Computed values

According to r²SCAN, a v(As)× center (site 4 of 7) in rhombohedral Al₆As₇B (#160) (periodic cell with 56 atoms) has an average outward displacement of the defect's nearest neighbors of -0.209 Å and a largest displacement magnitude among host-lattice atoms of 0.421 Å.
According to HSE06, the (11-20) facet of trigonal GeNi₃PdSi (#156) (7.9 Å thick film) has a computed bandgap of 0.00 eV.
According to r²SCAN, trigonal Be₈O₇Se (#156) has an average volume per atom of 8.0 Å3/atom.
According to optPBE-vdW, the (0001) surface of SnTe2 (P-3m1) (11.3 Å film) has a vacuum work function of 5.21 eV.
At the HSE06 level, the (110) facet of cubic CuHfInPt (#216) (9.1 Å thick film) shows a vacuum work function of 4.29 eV.
At the r2SCAN+SOC level, the (10-10) surface of Sc3RhIn3Sn2 (P-62m) (19.0 Å film) shows a computed bandgap of 0.00 eV.
According to r²SCAN, a Cl(O) center (site 2 of 3) in orthorhombic Fe₄O₁₁Sr₄ (#65) (1 out of 22) (remark: not the ground state) has a ΔE_sub of 2.44 eV.
According to HSE06, a Bi(Se) center (site 1 of 3) in orthorhombic Ag₂MnSbSe₄ (#31) (6.25% Bi doping) (remark: doubtful: the cells may be in different spin or electronic states, so their differences needn't come from the stated change) has a total magnetic moment per cell of 16.76 Bohr magnetons and a maximum spin magnetic moment on a single atom of 4.304 Bohr magnetons.
According to HISS+SOC, the (100) facet of orthorhombic Cs₂SbTl (#44) (13.8 Å thick film) has a computed Eg (direct) of 0.746 eV.
At the r²SCAN level, the (010) facet of orthorhombic Ba₂SeTe (#59) (10.2 Å thick film) shows a γ_surf of 0.30 J/m².
According to r²SCAN, the (11-20) facet of trigonal IrPdRu (#156) (5.4 Å thick film) has a density of electronic states g(E) within roughly 0.2 eV on either side of the Fermi level of 1.277 states/eV per atom.
At the GGA-PBEsol level, trigonal BeMgTe₄Zn₂ (#156) shows a bulk modulus of 47 GPa.
At the GGA-PBEsol level, the (11-20) surface of Hf3VAl2C2 (P3m1) (6.3 Å film) shows a computed bandgap of 0.00 eV.
According to PET-OMat-S (machine-learned potential), tetragonal AgCa₂GaSe₄ (#121) has a Voigt–Reuss–Hill shear modulus of 6.77 GPa, a Young's modulus E in the Hill approximation of 19.18 GPa, a second-order elastic constant C11 of 44.86 GPa, a second-order elastic constant C12 of 35.38 GPa, a second-order elastic constant C13 of 33.88 GPa and a second-order elastic constant C33 of 48.46 GPa.
At the WC level, orthorhombic HgMgTe₂ (#31) shows an electron band mass of 0.07 m_e.
According to HSE06, a v(Ru)× center (next to 4 Al and 4 Nb) in tetragonal Al₃Nb₂Ru₆Ti (#139) (periodic cell with 24 atoms) has a density of electronic states g(E) within roughly 0.4 eV on either side of the Fermi level of 0.245 states/eV per atom.